Within PBEsol at r2SCAN's lattice, silicon substituting for gallium next to a nitrogen self-interstitial (Si_Ga–N_i) in wurtzite GaN (charge +1, Cs symmetry, local vibrational mode: the 3rd highest of 11, mainly a stretch of N-Si) is found to have a harmonic wavenumber of 811 cm-1. CH3CCCCH2* → CH3CC* + CH2C* on the Al/Rh-terminated RhAl(110) surface with 15.8 preadsorbed Al atoms/nm² (1.01 nm² cell) was studied in harmonic transition-state theory on RPBE//rev-vdW-DF2 (remark: the surface itself rearranges; only an estimate, as no saddle converged), where its log10 of the forward rate constant in s⁻¹ (200 °C) equals -5.3, its log10 of the forward rate constant in s⁻¹ (300 °C) equals -2.2, its log10 of the forward rate constant in s⁻¹ (400 °C) equals 0.1 and its log10 of the backward rate constant in s⁻¹ (300 °C, per site at unit coverages) equals 4.1. Within DFT (r2SCAN), an In atom (bonded to 6 O; 3.24 Å from the defect) at an O vacancy holding two H (charge +2; as one H on metal and a hydroxyl; the missing O was bonded to 3 Ga; nearest metals Ga at 1.8 Å, Ga at 2.1 Å, Ga at 2.1 Å, Ga at 3.1 Å and Ga at 3.6 Å) in amorphous indium gallium oxide with an atomic In:Ga ratio of 1:5 (remark: such values missed their lab check, which had only other elements; a learned potential made the glass) is found to have a quadrupole coupling C_Q of ¹¹⁵In of -316 MHz and a field-gradient asymmetry η of 0.81. O vacancy in low-density a-InGaZnO4 (density 5.24 g/cm³) (168-atom sample no. 1) was studied in HISS + transition-state theory with r2SCAN prefactors (remark: a learned potential made the glass; not checked against measurements; corrected for the glass's own relaxation), where its log10 of the defect's diffusivity in cm²/s (at 100 °C, Fermi level at the conduction band minimum, with trapping at charge 0) equals -36.9. A Ga atom (bonded to 4 O; 3.18 Å from the defect) at an O vacancy holding one H (charge -1; as H on metal; the missing O was bonded to 1 In and 2 Ga; nearest metals Ga at 1.6 Å, In at 1.7 Å, Ga at 2.1 Å, Ga at 3.2 Å and Ga at 3.8 Å) in amorphous indium gallium oxide with an atomic In:Ga ratio of 1:2 was studied in DFT (r2SCAN) (remark: not checked against measurements; a learned potential made the glass; metals trap two of the electrons, and in HSE06 such forms are almost never as stable as charge +1; without the cell's charged background, about 0.2 eV higher per unit of positive charge; with the core hole its sign may differ), where its initial-state Ga 1s binding-energy shift (relative to its element's mean in the defect-free film) equals -0.06 eV and its initial-state Ga 1s binding-energy shift (relative to the same atom without the defect) equals -0.26 eV. Within r2SCAN+rVV10, Ruddlesden-Popper Sr5Ti4O13 with 2 Zr for Ti in 2 formula units (lowest arrangement found, stress-free, space group Cc) (remark: not checked against measurements) is found to have a share of O in the valence band edge of 0.96 and a share of Ti in the conduction band edge of 0.95. An F atom (bonded to C; one of 6 alike) of intact adsorbed hexafluoroacetylacetone (enol) on clean (100) surface of TiN (coverage 0.86 per nm²) was studied in RPBE ΔSCF on r2SCAN+rVV10 geometries (remark: not checked against measurements; at best metastable, as a reacted form is lower), where its core-level F 1s binding-energy shift (relative to F bonded to C in gaseous Hhfac, a mean over 6 such atoms, after adding the adsorbate-free surface's work function) equals -3.68 eV. An ordered monolayer of the carboxylic acid C13H23F3O2 (R-COOH → RCOO* + ½ H2, R = 12,12,12-trifluorododecyl) on pristine Pt(111) (3.75 molecules per nm², 1 per cell) was studied in BEEF-vdW on rev-vdW-DF2 geometries (remark: this kind of calculation missed its lab check; such changes were mostly too negative), where its change in work function on coating equals -0.80 eV.